Computed values

[r2SCAN meta-GGA] β-silicon nitride, Si_{i} defect, defect charge of -2 (remark: such values missed their lab check): initial-state shift in N 1s core-electron binding energy (ΔCEBE) from its perfect-crystal value, for a single atom 4.2 Å from the defect center = -1.23 eV